| Formula | System | Method | Mean distance to the nearest neighbour [Å] | Distance between the film's outermost nuclei [Å] | Shortest distance between two atoms [Å] |
|---|---|---|---|---|---|
| orthorhombic manganese phosphide | (100) face, slab thickness = 5.2 Å | GGA-PBE | 2.310 | 4.668 | 2.309 |